First-principles data

crystal; symmetry; case; functional; result
Ga4Se3Te; #10; two-dimensional crystal, 2-layer slab; LDA; calculated lowest direct band-gap energy E_dir 1.267 eV
PtS4Sn; #10; two-dimensional crystal, 2-layer slab; PBE+D3(BJ); "mean nearest-neighbour (NN) spacing 2.427 Å; geometric thickness (center to center of the outermost atoms) 8.169 Å; average layer spacing d_avg 5.349 Å"
TiHfCN; I-4m2; -; AM05; near-Fermi-level density of states (DOS, window half-width ≈ 0.4 eV) 0.281 states/eV per atom
Hf3O8V; #12; -; AM05; calculated electronic band gap 0.00 eV